First-principles data

Crystal	Symmetry	Functional	Remark	Highest phonon wavenumber at q = 0 (without LO–TO splitting) [cm⁻¹]
Cu2HgSiS4	I-42m	GGA-PBEsol	without LO-TO splitting	499
Zr$_5$Ru$_4$Cu	P4/mmm	GGA-PBEsol	without LO-TO splitting	266
TaMoSi	P$\bar{6}$2m	PET-OMat-S (machine-learned potential)	without LO-TO splitting	449
MgCd$_3$S$_2$Se$_2$	R3m	GGA-PBEsol	without LO-TO splitting	312
CaY$_4$Pt$_5$	P4/mmm	PET-OMAD-S (machine-learned potential)	without LO-TO splitting	222
AgIn$_4$	I4/m	GGA-PBEsol	without LO-TO splitting	120
Mg$_3$RhGa$_2$	Immm	PET-MAD-S 1.6 (machine-learned potential)	doubtful: it relaxed to a cell whose proportions differ from the given one's by over 8%; without LO-TO splitting	301
TiCo$_3$Al$_2$	P4/mmm	GGA-PBEsol	without LO-TO splitting	394